Computed values

formula	symmetry	method	remark	compression modulus [GPa]	lab value
Mg2LaAu4Zn	R-3m	PET-OMAD-S (machine-learned potential)	-	81	-
Cs3K2RbS6	Imm2	MACE-MPA-0 (machine-learned potential)	doubtful: it relaxed to a cell whose proportions differ from the given one's by over 8%	15	-
Pt7Cu2	P-31m	DFT (PBEsol)	-	262	-
Ni2Sn2Sb	P21/m	DFT (PBEsol)	-	100	-
ordered Ba0.75Sr0.25PtTe	C2/m	DFT (PBEsol)	-	65	-
TaNb2Mo13	P4/mmm	MACE-MPA-0 (machine-learned potential)	-	303	-
ZrPtGa2	Pnma	DFT (PBEsol)	-	149	-
Al6N4AsP	Cm	DFT (r2SCAN)	-	154	-
TaW2Mo	Imm2	DFT (PBEsol)	-	284	-
MgFe3O5	Cmcm	PET-OMat-S (machine-learned potential)	not the ground state	155	-
NbW2Al	Immm	DFT (r2SCAN)	-	222	-
La5Pb2O12	C2/m	DFT (PBEsol)	-	123	-
CsCuBi2S4	Cmcm	PET-OMat-S (machine-learned potential)	-	41	-
Al2PAs	I-42d	DFT (PBEsol)	-	79	-
Cu3AgTiTe4	I222	PET-OMat-S (machine-learned potential)	-	46	-
PoSe3	Im-3m	WC	-	71	-
Na2AgCl3	Immm	PET-MAD-S 1.6 (machine-learned potential)	-	35	-
Ni2Fe2Co2Pd	Pm	SevenNet-l3i5 (machine-learned potential)	-	114	-
Mg2Cd2S2TeSe	Pm	MACE-MPA-0 (machine-learned potential)	-	44	-
LuScTa2O8	P2	DFT (r2SCAN)	-	171	-
Cu2Ag2Al3	P1	DFT (r2SCAN)	-	114	-
chalcopyrite silver gallium selenide	-	DFT (r2SCAN)	-	58	bulk modulus 59.8 GPa (chalcopyrite)
PtNiSb4	P2/m	MACE-MPA-0 (machine-learned potential)	-	95	-
ordered KI0.25Cl0.75	Pm-3m	DFT (r2SCAN)	-	16	-